Calculations on K2Mg2Si2O7 in P-31m, trigonal with r²SCAN yield an average volume per atom of 11.3 Å³ per atom.

Calculations on ZrMo2SiC4 in P3m1, trigonal with optB86b-vdW yield an E_f of 0.09 eV per atom.

With PET-OMat-S (machine-learned potential), we obtain for SrSnSe2 in R-3m, rhombohedral a G_VRH of 25.50 GPa, an E_VRH of 64.06 GPa, a C11 of 74.00 GPa, a C12 of 22.91 GPa, a C13 of 32.88 GPa and a C33 of 69.16 GPa.

Calculations on Ta2Ru2RhCo3 in C2/m, monoclinic with HISS+SOC yield a calculated band gap of 0.00 eV.